DFT results

formula; method; shortest interfacial C–Ru bond, adsorbate C to surface Ru [Å]; shortest interfacial H–Ru bond, adsorbate H to surface Ru [Å]; length of the longest C-C bond within the adsorbed species [Å]
CH3CH(CH3)CH2C(CH3)CH3 on the (0001) surface of ruthenium; rev-vdW-DF2; 2.19; 1.99; 1.54